We ran rev-vdW-DF2 on atomic carbon adsorbed on molybdenum (110) with fluorine preadsorbed at 10.7 atoms/nm² (slab area 1.12 × 10⁻¹⁴ cm² per cell) (remark: the layer has a lower arrangement that the search missed) and found that its nearest-neighbour C_ads–Mo_surf distance is 1.96 Å.